Computed values

Compound & Symmetry & System & Method & Remark & Result & experimental value \\
\hline
stannite Cu2HgGeS4 & I-42m & P substituting for Ge, 1 in 4 & HSE06 hybrid DFT & - & computed max. energy gap near E$_F$ 1.023 eV; computed electronic gap between occupied and empty levels 0.000 eV & undoped Cu2HgGeS4 (high-temperature orthorhombic, Pmn21): band gap 1.6 eV \\
BeZnSe$_2$ (0 1 0) & Pmc2$_1$ & 19.8 Å film & DFT-LDA & doubtful: it includes the strain energy of another functional's geometry & surface energy σ 0.54 J m⁻² & - \\
Ag$_7$In$_6$ (10$\bar{1}$1) & R$\bar{3}$m & 14.4 Å film & BEEF-vdW & doubtful: it includes the strain energy of another functional's geometry & surface energy σ 0.51 J m⁻² & - \\
Li$_2$AcBS$_4$ (1 0 0) & I$\bar{4}$2m & 15.8 Å film & HSE06 hybrid DFT & - & surface energy σ 0.70 J m⁻² & - \\
SrPbTi$_2$O$_6$ & C2/m & - & DD-r²SCANH & - & computed max. energy gap near E$_F$ 4.668 eV; computed electronic gap between occupied and empty levels 4.668 eV & Pb0.5Sr0.5TiO3 (alloy): optical gap 3.55 eV (film) \\
SrGeF$_6$ (1 1 0) & Fm$\bar{3}$m & 8.9 Å film & HSE06 hybrid DFT & - & E$_{vac}$ − E$_{VBM}$ 9.35 eV & - \\
Mg$_2$HgZnSe$_3$S & Cm & - & HSEsol & - & energy relative to the composition-weighted average of Mg$_2$HgZnSe$_4$ and Mg$_2$HgZnS$_4$ in their I$\bar{4}$2m forms 3.212 meV/atom & - \\
Na$_2$LiRhH$_6$ (1 1 0) & Fm$\bar{3}$m & 7.6 Å film & LAK & doubtful: it includes the strain energy of another functional's geometry & surface energy σ 0.61 J m⁻² & - \\
Li$_2$ClBr & P$\bar{4}$m2 & - & HSE06 hybrid DFT & - & computed max. energy gap near E$_F$ 6.484 eV; computed electronic gap between occupied and empty levels 6.484 eV & - \\
Ga$_3$AlPAs$_3$ & Pc & Al-site Be (BeAl), 1 in 4 & WC & doubtful: it includes the strain energy of another functional's geometry & energy of substitution 0.71 eV & - \\
Heusler MnFe$_2$Si & - & Fe-site Pd (PdFe), 1 in 16 & HSE06 hybrid DFT & - & density of states within about 0.4 eV of the Fermi energy 0.380 states/eV per atom; spin polarisation near the Fermi level -22.12 %; total spin magnetic moment of the cell 58.77 μB; largest local spin magnetic moment μ$_{spin}$ 3.200 μB & - \\
Sc$_2$Fe$_4$SiGeC$_2$ & Amm2 & - & GGA-PBEsol & - & enthalpy of formation -0.53 eV per atom & - \\
Sn$_3$Si$_5$C$_4$Ge$_4$ & Cm & - & r2SCAN meta-GGA & - & density of states within about 0.4 eV of the Fermi energy 0.064 states/eV per atom; energy relative to the composition-weighted average of Si$_2$CGe and Sn$_2$CGe in their Pmc21 forms -28.07 meV/atom & - \\
Zr$_2$NiSi$_3$ & Fmmm & - & GGA-PBEsol & - & density of states within about 0.4 eV of the Fermi energy 0.283 states/eV per atom & - \\
Y$_5$Ag & P4/mmm & - & MS-PBEl & doubtful: it includes the strain energy of another functional's geometry & enthalpy of formation -0.09 eV per atom & - \\
MoPd$_9$Ag$_2$ & P4/mmm & neutral O interstitial (O$_{\mathrm{i}}$), 24-atom cell & r2SCAN meta-GGA & - & maximum atomic displacement in the host lattice 0.111 angstrom & - \\
CoGa$_2$ (0 1 0) & Fddd & 6.5 Å film & AM05 & - & density of states within about 0.2 eV of the Fermi energy 0.812 states/eV per atom & - \\
CuMoO$_4$-III & - & - & r2SCAN meta-GGA & not the ground state & largest local spin magnetic moment μ$_{spin}$ 0.686 μB & - \\
TiRhCu2 & I4/mmm & (100) surface, 5.3 Å film & WC & - & work function Φ 4.31 eV & - \\
Co$_4$P$_4$Te$_3$Se & Pc & - & r2SCAN meta-GGA & - & v$_t$ (polycrystal) 3.787 km s⁻¹; elastic-constant Debye temperature T$_D$ 489.0 K & - \\
4Hb-TaSe2 & P63/mmc & Al substituting for Ta (site 1 of 2), 1 in 12 & DFT-LDA & - & density of states within about 0.4 eV of the Fermi energy 0.504 states/eV per atom & - \\
BaZnGe$_3$ & I4mm & Zn-site Au (AuZn), 1 in 5 & WC & doubtful: it includes the strain energy of another functional's geometry & energy of substitution -0.51 eV & - \\
Al$_3$InGa$_2$Te$_6$ & Cm & - & AM05 & - & density of states within about 0.4 eV of the Fermi energy 0.363 states/eV per atom & - \\
Ti$_2$AgAl$_3$ (0 1 0) & Cmmm & 12.4 Å film & HSE06 hybrid DFT & - & computed electronic band gap 0.00 eV & - \\
Mn$_2$ZrWO$_8$ (0 1 0) & Cmmm & 10.5 Å film & r2SCAN meta-GGA & not the ground state & surface energy σ 0.35 J m⁻² & - \\
tetradymite-type Sb2SeTe2 & R-3m & Ag substituting for Sb, 1 in 14 & r²SCAN+D3(BJ) & doubtful & energy of substitution 0.80 eV & - \\
CaCu$_6$O$_8$ & Fm$\bar{3}$m & neutral H interstitial (H$_{\mathrm{i}}$), 30-atom cell & r²SCAN+D4 & - & density of states within about 0.4 eV of the Fermi energy 0.414 states/eV per atom & - \\
Hf$_5$Ti$_5$Ge$_6$ & Amm2 & neutral Ge vacancy (VGe) (site 3 of 4), 32-atom cell & rev-vdW-DF2 & - & density of states within about 0.4 eV of the Fermi energy 0.724 states/eV per atom & - \\
Ga$_2$AlP$_3$ & Pm & Al-site Cd (CdAl) (site 1 of 2), 1 in 4 & r²SCAN+D3(BJ)-ATM & - & energy of substitution 2.21 eV & - \\
TlSbO4 & Cmmm & (010) surface, 10.8 Å film & r2SCAN meta-GGA & - & mean nearest-neighbour distance 2.032 angstrom; separation of the film's two opposite outermost atomic planes 9.791 angstrom; smallest interatomic separation 1.939 angstrom & - \\
HfZr4N & P-1 & (110) surface, 7.4 Å film & HSE03 & - & computed electronic band gap 0.00 eV & - \\
W$_3$MoSe$_4$Te$_4$ & P$\bar{6}$m2 & neutral Mo-on-W antisite (MoW) (next to 3 Se and 3 Te), 48-atom cell, from the pure elements & mBEEF & doubtful: it includes the strain energy of another functional's geometry & formation energy -0.58 eV & - \\